First-principles data

Task: estimate the HISS result for a vacancy of Ti in rutile TiO2 in P42/mnm (net spin 1 μB at charge -1 and 0 μB at charge -2, in a metastable form at charge -2) (remark: one charge is never the lowest (negative U); depends on the cell's size; the host also self-traps holes; such barriers missed their lab check, and real ones can be far lower).
Answer: Marcus barrier height for hole trapping at the defect with charge -2 0.03 eV

Q: What does HISS give for the (Pt_Si + Se_Si) complex in Si (spin magnetic moments of 1 and 2 μB in charge states +1 and 0, respectively) (remark: the spin is unsure; such barriers missed their lab check, and real ones can be far lower)?
A: The Marcus-theory energy barrier to electron capture, initial charge +1 is 0.30 eV and the Marcus barrier height for hole trapping at the defect with charge 0 is 0.90 eV.

Task: estimate the DFT (r2SCAN) result for an Au_Sn center in cassiterite (SnO2) (spin magnetic moments of 1 and 2 μB in charge states 0 and -1, respectively) (remark: the spin is unsure; one charge would lose its carrier to a band; from an extrapolated curve; such barriers missed their lab check, and real ones can be far lower).
Answer: Marcus-theory energy barrier to electron capture, initial charge 0 0.25 eV, hole capture barrier Eb (classical, CCD, initial charge state q = -1) 0.35 eV and Marcus barrier height for hole trapping at the defect with charge -1 0.25 eV

Q: What does HISS give for a Ge_Hf center in ordered Hf0.5Zr0.5O2 in Pc (spin magnetic moments of 0 and 1 μB in charge states 0 and -1, respectively) (remark: one charge is never the lowest (negative U); one vibration describes it poorly; the host also self-traps holes; from an extrapolated curve; such barriers missed their lab check, and real ones can be far lower)?
A: The Marcus barrier height for hole trapping at the defect with charge -1 is 0.84 eV.

Task: estimate the DD-r²SCAN result for Os on In's site in bixbyite In2O3 in Ia-3 (on the In site with 6 O neighbours at a mean 2.18 Å, net spin 3 μB at charge +2 and 2 μB at charge +1) (remark: such barriers missed their lab check, and real ones can be far lower).
Answer: Marcus-theory energy barrier to electron capture, initial charge +2 0.01 eV

Q: What does DFT (r2SCAN) give for a Be_Zr center in monoclinic ZrO2 (spin magnetic moments of 1 and 0 μB in charge states -1 and -2, respectively) (remark: it has rearranged away from the named sites; one charge is never the lowest (negative U); from an extrapolated curve; such barriers missed their lab check, and real ones can be far lower)?
A: The Marcus-theory energy barrier to electron capture, initial charge -1 is 2.12 eV.

Q: What does DD-r²SCAN give for interstitial B in C in Fd-3m (net spin 0 μB at charge +1 and 1 μB at charge 0, in a metastable form at charge +1) (remark: such barriers missed their lab check, and real ones can be far lower)?
A: The Marcus barrier height for hole trapping at the defect with charge 0 is 2.19 eV.

Task: estimate the hybrid DFT (HSE06) result for the (Ca_Ga + V_Ga) complex in β-Ga2O3 (at Ga sites with 4 O neighbors (average 1.84 Å) and 6 O neighbors (average 2.00 Å), spin moment 0 μB in the -2 charge state and 1 μB in the -3 charge state, with the -2 charge state in a metastable structure) (remark: one charge is never the lowest (negative U); may be a broken-symmetry spin state; the pair isn't bound at some charges; an unsure charge correction; the carrier changes its orbital on the way; the host also self-traps holes; such barriers missed their lab check, and real ones can be far lower).
Answer: Marcus barrier height for hole trapping at the defect with charge -3 0.04 eV